crystal  symmetry  case  functional  remark  result
gas-phase reaction WF4 → WF3 + F  -  -  a collision-limit estimate on ωB97M-V//PBE0-D3(BJ)  not checked against measurements  log10 of an upper bound on the high-pressure rate constant in s⁻¹ (200 °C) -39.7; log10 of an upper bound on the high-pressure rate constant in s⁻¹ (300 °C) -29.7; log10 of an upper bound on the high-pressure rate constant in s⁻¹ (400 °C) -22.7
α-cristobalite SiO2 (101) with silanol number αOH = 4.9 nm⁻² (single silanols)  -  N atom (in C6H17N3Sn; bonded to 2 C and Sn; accepting an H bond from O; one of 3 alike) of the adsorbed product of the step O-Sn(NMe2)3* + H → O-Sn(NMe2)2(NMeCH2)* + H2 (earlier: Sn(NMe2)4 binds at O-H and loses NMe2 as HNMe2), coverage 0.61 per nm²  r2SCAN+rVV10  the product may have lower forms  shortest bond length N-C 1.46 Å; longest bond length N-C 1.47 Å; bond length N-Sn 2.04 Å; hydrogen-bond length from H to its acceptor (accepted from O) 1.94 Å; height above the adsorbate-free surface's top heavy atom 1.7 Å
Si-terminated (112) slab of tetragonal WSi2 with Ga substituted at one Si site 0.5 Å below the surface  -  -  rev-vdW-DF2  this method missed its lab check on pure metals  substitution energy (Ga taken from gaseous GaH3 minus 3/2 H2, Si returned to solid Si) -1.45 eV; segregation energy (from the like site 4.4 Å deep, negative if this site is favored) -0.61 eV
amorphous Al2O3 film on amorphous InGaZn4O7  -  Zn atom (bonded to 4 O at 1.89 to 2.07 Å and 1 Zn at 2.70 Å; 3.2 Å from the defect's centre; 4.4 Å into the amorphous InGaZn4O7 from the interface) at C on O's site with added H (charge +3; 1.8 Å into the amorphous InGaZn4O7 from the interface) in a stack  r2SCAN ΔSCF on HSE06 geometries  atoms' shifts narrowly missed their lab check; one small model of the interface; includes a wider rearrangement of the stack; a lower structure may be missing  core-level Zn 2p binding-energy shift (relative to the mean line inside the amorphous InGaZn4O7 without the defect) 0.89 eV
β-Si3N4(0001) with 6.0 NH2 and 6.0 NH per nm²  -  band of the rock of CH3 bonded to Si (the highest in wavenumber of 3 such; 2 modes per cell) at the reacting site after the step N-H* + SiMe3Cl → N-SiMe2Cl* + CH4, 1.5 nm² cell  HSE06-D3(BJ)  such values missed their lab check in r2SCAN+rVV10; the product may have lower forms  harmonic wavenumber (intensity-weighted mean) 850 cm-1
substitutional N at the Ni site 1.4 Å below the Al-terminated NiAl(100) surface  -  N relaxes off the site  BEEF-vdW on rescaled rev-vdW-DF2 geometries  the same calculation in rev-vdW-DF2 missed its lab check on pure metals; the clean slab may be magnetic  substitution energy (N taken from gaseous NH3 minus 3/2 H2, Ni returned to ferromagnetic solid Ni) 0.06 eV
the aqueous half-reaction [RuO2(OH)(H2O)2]⁺ + H2O + 2 H⁺ + 2 e⁻ ⇌ [Ru(OH)3(H2O)3]⁺  -  -  LC-ωPBE-D3(BJ)/SMD//B3LYP-D4 with no outer waters  the same calculation in ωB97M-V/SMD missed its lab check; the method's mean absolute error on like measurements is 0.44 V; a closed shell was kept, though an open one is lower  standard reduction potential vs SHE 1.48 V
AlN(10-10), with one F on each top Al and one H on each top N, after replacing 6.5 N per nm² by 3 F each  -  removal of one surface atom as AlF3(g), 0.93 nm² cell  rev-vdW-DF2//r2SCAN+rVV10  not checked against measurements; a rebuilt layer, which a real surface needn't reach; an upper bound  removal energy (at the easiest site found, with any ligands taken from the surface) 2.85 eV
amorphous Al2O3 with 7.2 OH per 100 Å² of surface  -  reaction O-[C3H9Si]* + MoO2Cl2 → O-MoO2Cl* + [C3H9Si]Cl at a full inhibitor layer of hexamethyldisilazane (bound by SiMe3(NHSiMe3) + H* → SiC3H9* + SiC3H11N; 2.7 per nm²), less one molecule per cell,, 1.11 nm² cell  rev-vdW-DF2//r2SCAN+rVV10  not checked against measurements; one patch of a glass that a learned potential made; the slab has a lower form  transition-state energy (relative to the separated reactants) 0.27 eV; activation barrier (from the adsorbed state) 1.23 eV; reaction energy (from the separated reactants to the adsorbed products) -0.62 eV; reaction energy (from the separated reactants to the separated products) -0.20 eV
Th in the symmetric tilt Σ3(111)/[1-10] GB of fcc Ir  -  most stable site, one solute atom per 0.77 nm²  r²SCAN  -  shortest Th-Ir distance from the solute 2.79 Å; Bader charge of the Th solute 1.68 e; Voronoi volume of the Th solute 15.7 Å³
Mg2Ir5GeB2  #127  r2SCAN structure  r2SCAN+SOC + Boltzmann transport with a constant mean free path  the same calculation in r2SCAN missed its lab check; a component's sign depends on the scattering that is assumed; so anisotropic that a polycrystal's value can lie far from the mean  ordinary weak-field Hall coefficient at 295 K (negative if electron-like) (field along a) 3.94 ×10⁻¹⁰ m³/C; ordinary weak-field Hall coefficient at 295 K (negative if electron-like) (field along c) -2.08 ×10⁻¹⁰ m³/C; ordinary weak-field Hall coefficient at 295 K (negative if electron-like) (averaged over directions) 1.93 ×10⁻¹⁰ m³/C
3C-carborundum  #216  B_Si center, charge -1  r²SCAN  -  on-site force constant of B (in any direction) 15.7 eV/Å²
bare Mo(110)  -  C atom (bonded to 3 H and N; 5.1 Å above the adsorbate-free surface's top heavy atom; one of 4 alike) of intact adsorbed Sn(NMe2)4, coverage 0.89 per nm²  r2SCAN ΔSCF on r2SCAN+rVV10 geometries  not checked against measurements; at best metastable, as a reacted form is lower; the hole is probably overscreened in this small cell; a charge-transfer final state, so the main line may lie higher  core-level C 1s binding-energy shift (relative to C bonded to 3 H and N in gaseous Sn(NMe2)4, after adding the adsorbate-free surface's work function) -0.69 eV; final-state (screening) part of the C 1s shift (relative to C bonded to 3 H and N in gaseous Sn(NMe2)4, after adding the adsorbate-free surface's work function) -1.50 eV
elementary step CH3CCH2N(CH3)CH3* → N(CH3)2* + CH3CCH2* on NiSi(111) with mixed Ni/Si termination  -  -  r2SCAN+rVV10//rev-vdW-DF2  not checked against measurements  reaction energy (each species adsorbed separately) -1.06 eV
gas-phase dissociative electron attachment e⁻ + InCl3(PMe3) → InCl3⁻ + PMe3  -  -  PBE0-D3(BJ)//ωB97X-D3(BJ)  not checked against measurements  thermochemical threshold energy at 0 K -0.86 eV
low-density non-crystalline InGaZnO4 (mass density 5.24 g/cm³)  -  O atom (neighbours Ga at 1.95 Å (which has 5 O), In at 2.17 Å (6 O), In at 2.19 Å (5 O), In at 2.20 Å (4 O); 3.11 Å from the defect) at an O vacancy holding one H (charge 0; as H on metal; the missing O was bonded to 1 In, 1 Ga and 1 Zn; nearest metals Zn at 2.1 Å, Ga at 2.2 Å, In at 2.3 Å, Zn at 2.8 Å and In at 3.0 Å)  LAK on r2SCAN geometries  not checked against measurements; a learned potential made the glass; this form is never the stable one in HSE06  isotropic ¹⁷O hyperfine coupling -73.3 MHz; principal ¹⁷O hyperfine value (smallest in size) -63.7 MHz; principal ¹⁷O hyperfine value (middle in size) -64.0 MHz; principal ¹⁷O hyperfine value (largest in size) -92.2 MHz